Simulation summary

We ran G0W0 with spin-orbit coupling on lutetium tantalate [P2/c] and found that its theoretical band gap is 6.53 eV.
We ran r2SCAN+rVV10 on CaZrAs2 [R-3m] and found that its ΔE_f is -1.42 eV/atom.
When the (10-12) surface of Zr4SiC2 [P63/mmc] is calculated with DFT-r2SCAN, the work function Φ is 3.14 eV.
We ran DFT-r2SCAN on LaNiCuGe2 [P4/nmm] and found that its ρ_calc is 7.71 g/cm3, its E_compound − E_competing phases is -14 meV per atom, its cohesive energy E_c is 4.71 eV/atom and its electronic DOS g(E_F) is 0.41 per eV per atom.
When the (100) surface of K2MnSe2 [Ibam] is calculated with DFT-r2SCAN, the surface energy per unit area is 0.31 J m-2.
When MgBeSe2 [I-42d] is calculated with Boltzmann equation in the hybrid HSE06, the proportion of lattice thermal conductivity due to interband phonon tunnelling at 300 K (Boltzmann transport, HSE06) is 1.00 %, the anisotropy factor κ_lat(max)/κ_lat(min) at T = 300 K from the BTE with the HSE06 hybrid functional is 1.16, the lattice thermal conductivity along the least conductive direction at 300 K (BTE, HSE06) is 17.30 W m-1 K-1, the mean frequency-normalised phonon linewidth at 300 K from HSE06 Boltzmann transport is 0.60 % and the average lattice thermal conductivity at 300 K (HSE06) is 19.1 W m-1 K-1.
We ran r2SCAN+rVV10 with independent particles and G0W0's gap, at long wavelengths on Mg3ZnTe4 [P-43m] and found that its zero-frequency birefringence at the independent-particle level is 0.000 and its zero-frequency IPA refractive index n(0) is 2.27.
When Hf9Mo4B [P63/mmc] is calculated with r2SCAN+rVV10, the ω_p,a is 1.71 eV, the plasma frequency for light polarized along b is 1.71 eV, the c-axis plasma frequency is 2.34 eV and the plasma frequency maximized over polarization directions is 2.34 eV.
When scandium monogermanide [Cmcm] is calculated with DFT-r2SCAN, the ρ_calc is 5.12 g/cm3, the E_compound − E_competing phases is -41 meV per atom, the cohesive energy E_c is 4.85 eV/atom and the electronic DOS g(E_F) is 0.47 per eV per atom.
We ran DFT-HSE06 on pyrite-type MgSe2 [Pa-3] and found that its theoretical smallest direct band-gap energy E_g,dir is 2.83 eV.
When Ba2BiNbO6 [R-3] is calculated with DFT-r2SCAN, the ρ_calc is 7.08 g/cm3, the E_compound − E_competing phases is 22 meV per atom and the cohesive energy E_c is 5.68 eV/atom.
We ran DFT-r2SCAN on Pb2TeO5 [C2/c] and found that its G is 35 GPa and its Young's modulus E is 92 GPa.